Simulation summary

Cd₄SnSTe₂Se₂ (space group C2/m, No. 12); r2SCAN; DOS near E_F (about ±0.2 eV): 0.116 states/eV per atom
Fe₂Co₅Ni₅ intermetallic (space group C2/m, No. 12), (010) biaxial strain, ε = -1%; EAM (force field); E_strain: 1.126 meV per atom; ⟨σ_∥⟩ (tension positive): -1.724 GPa
AlInS3 (space group R3m); rev-vdW-DF2; formation energy per atom: -0.89 eV atom⁻¹
Ni₅CuGa₄ intermetallic (space group P4/mmm, No. 123), (001) biaxial strain, ε = -1.6%; SOGGA; DOS near E_F (about ±0.2 eV): 0.472 states/eV per atom; ⟨σ_∥⟩ (tension positive): -1.460 GPa
WOBr₄ (space group I4, No. 79), -2.25% biaxial (001) strain at constant perpendicular cell length; GLLB-SC; CBM effective mass: 1.06 m₀
CoRu₂Ni₃Si₆ (cobalt ruthenium nickel silicide) (space group P4mm, No. 99); r2SCAN; volumetric mass density: 7.047 g/cm3; ⟨d_NN⟩: 2.334 Å; cell length a: 3.089 Å; unit-cell edge length c: 14.96 Å
Cs₃PO₂S₂ (space group Imm2, No. 44); LDA (remark: doubtful: it includes the strain energy of another functional's geometry); formation energy per atom: -1.77 eV atom⁻¹
PtTa₂Te₆ (platinum tantalum telluride) (space group C2/m, No. 12), at 2 gigapascals; HSE06+D3(BJ); DOS near E_F (about ±0.2 eV): 0.287 states/eV per atom
Na₂MnS₂ (sodium manganese sulfide) (space group Ibam, No. 72), at the lattice parameters of Na₂CoS₂; PBEsol; ⟨d_NN⟩: 2.490 Å; average distance from the Mn site to its 4 nearest neighbors: 2.345 Å
ScHfZr₂N₄ (scandium hafnium zirconium nitride) (space group P2/m, No. 10); r2SCAN; DOS near E_F (about ±0.2 eV): 0.269 states/eV per atom; G_H: 172.5 GPa; Young's modulus E in the Hill approximation: 422.2 GPa; Voigt-Reuss-Hill Poisson ratio ν_VRH: 0.224; aggregate compressional wave velocity V_P: 7.707 km/s; shear sound speed (polycrystalline): 4.598 km/s
Sn₂Ge₃Se₂Te₃ (space group Imm2, No. 44); PBEsol; cell length a: 4.162 Å; b: 5.962 Å; unit-cell edge length c: 21.31 Å; volumetric mass density: 6.255 g/cm3; ⟨d_NN⟩: 2.833 Å
MgNiGa intermetallic (space group I4mm, No. 107); MS0; atomic volume: 14.3 Å³ per atom
Pd₄GeSi (space group P4/mmm, No. 123); r2SCAN; atomic volume: 15.9 Å³ per atom
Cu2SnTe3 (space group P21/m); rev-vdW-DF2; formation energy per atom: -0.05 eV atom⁻¹ [expt.: Cu2SnTe3 (phase not stated): formation enthalpy = -118.7 kJ/mol (298 K, EMF)]
IrCoCu2Al6 (space group P-3m1), P-3m1 order with 33% unlike pairs; r²SCAN-L (remark: doubtful: it includes the strain energy of another functional's geometry); ΔE relative to the P3m1 configuration: 0.198 meV per atom
wurtzite ZnSe, uniaxial strain ε = -2.25% along [11̄00]; HSE06; computed lowest direct band-gap energy E_dir: 2.312 eV; hole conductivity effective mass (directional harmonic mean): 0.361 m₀; E_strain: 2.861 meV per atom; stress along the uniaxial loading direction (positive for tension): -1.732 GPa [expt.: unstrained ZnSe (wurtzite, P63mc): band gap = 2.8 eV; unstrained ZnSe (zincblende, F-43m): hole mass = 0.6 m_e (300 K)]